Calculated properties

rev-vdW-DF2 predicts that WMoS$_2$Te$_2$ (space group P$\bar{6}$m2) (biaxially strained by -1% in the (10$\bar{1}$0) plane) has an E$_{strained}$ − E$_{unstrained}$ of 0.820 meV/atom and an average in-plane stress (tensile positive) of -0.913 GPa.
rigid-ion Morse (force field) gives ordered Mg$_{0.25}$Zn$_{0.75}$O (space group P3m1) (+1% uniaxial deformation along [0001]) an E$_{strained}$ − E$_{unstrained}$ of 0.325 meV/atom and a longitudinal stress in uniaxial tension (+) or compression (−) of 0.915 GPa.